Computed values

MnNi5 (P-6m2) by PET-OMat-S (machine-learned potential) → volume 10.8 Å³ per atom
Nb4V3Mo2 (P-3m1) by PET-OMAD-S (machine-learned potential) (remark: without LO-TO splitting) → highest zone-center phonon frequency 246 cm⁻¹